DFT results

According to MACE-MPA-0 (machine-learned potential), rhombohedral Al4SiGe3O14 [R-3m] (remark: without LO-TO splitting) has a highest-frequency Γ mode without LO–TO splitting of 971 cm^-1.